| Crystal | System | Theory | Remark | Result |
|---|---|---|---|---|
| fluorinated m-HfO2(001) with 7.6 bridging F/nm² | Ti atom (bonded to 4 Cl, and to O of the surface) of intact adsorbed TiCl4, adsorbed at an areal density of 0.95/nm² | r2SCAN+rVV10 | one of several forms of this termination; the surface is metastable, as it has a lower form | shortest bond length Ti-Cl 2.17 Å; longest bond length Ti-Cl 2.43 Å; bond length Ti-O (to the surface) 1.90 Å; height above the adsorbate-free surface's top heavy atom 1.7 Å |
| dissociation of adsorbed SiH2Cl2 into SiH2Cl* and Cl* on the Ru/Si-terminated (110) surface of CsCl-type RuSi at a Cl precoverage of 7.2 nm⁻² | supercell area of 0.97 nm² | harmonic transition-state theory on rev-vdW-DF2 | this method missed its lab check on clean surfaces' barriers; the layer rearranges into a higher form than its reference, and a lower one may exist; the saddle has no imaginary mode on a rigid slab; the surface itself rearranges; the saddle is mainly another motion than the bond's breaking | log10 of the forward rate constant in s⁻¹ (200 °C) 4.8; log10 of the forward rate constant in s⁻¹ (300 °C) 6.3; log10 of the forward rate constant in s⁻¹ (400 °C) 7.2 |
| a Si vacancy near the interface of pseudomorphic Si on Si0.75Ge0.25(001) | 2.0 Å into the Si from interface 1, at a site bonded to 4 Si | HSE06 | one site in one model; one charge is only metastable; a nearby site is lower; a lower state of another sort isn't counted; this method missed its lab check | vertical level above valence band of Si0.75Ge0.25 (charge +1 to 0) 0.08 eV; relaxation energy after the vertical transition (charge +1 to 0) 0.15 eV; mass-weighted displacement ΔQ between the charge states (+1/0) 5.6 amu^½ Å |
| intermediate of the gas-phase ligand exchange Hf(N(CH3)2)3Cp + AlCl3 → Hf(N(CH3)2)2CpCl + Al(N(CH3)2)Cl2 | multiplicity 1, old and new bonds coexisting, off-pathway | ωB97X-D3(BJ) | - | entropy at 298 K and 1 bar relative to the separated reactants -220.4 J/(mol K); total Hirshfeld charge on the first reactant's atoms 0.19 e |
| adsorbed CH3I on Ni–Si-terminated NiSi(010) (lattice constants ordered b < a < c) | - | rev-vdW-DF2 | this method missed its lab check | adsorption energy (negative if bound) -0.67 eV; formation energy (against CH4(g), HI(g) and H2(g)) -0.01 eV |
| C diffusion along the coincidence interface of Rh(111) with Ti(0001) | matched at 16:13 surface cells, rotated by 13.9°, Ti strained by 1.6% and 1.6% | RPBE | the same calculation in r2SCAN missed its lab check; an idealized interface; the defect probably lies lower away from the interface | migration barrier of the interstitial C (along [-101]) 0.74 eV; migration barrier of the interstitial C (along [1-21]) 0.74 eV |
| reaction Ru(PhEt)(chd)* → Ru(chd)* + PhEt* on Ru(10-11) | PhEt: ethylbenzene, chd: 1,3-cyclohexadiene | r2SCAN+rVV10//rev-vdW-DF2 | the same calculation in rev-vdW-DF2 missed its lab check; an adsorbed state has a lower form, perhaps behind a barrier; the path may rise further; only an estimate, as no saddle converged | activation barrier from the adsorbed reactant 0.85 eV |
| amorphous mixed oxide of indium, gallium and zinc in the atomic proportions 10:1:1 | O atom (neighbours In at 2.11 Å (which has 5 O), In at 2.15 Å (6 O), In at 2.23 Å (4 O), In at 2.38 Å (6 O); 1.89 Å from the defect) at an O vacancy (charge 0; the missing O was bonded to 3 In; nearest metals In at 2.1 Å, In at 2.2 Å, In at 2.8 Å, In at 3.6 Å and In at 3.6 Å) | LAK ΔSCF on r2SCAN geometries | not checked against measurements; a learned potential made the glass; it may ionize in a larger cell; includes a lasting rearrangement of the glass | core-level O 1s binding-energy shift (relative to its element's mean in the defect-free film) 0.01 eV |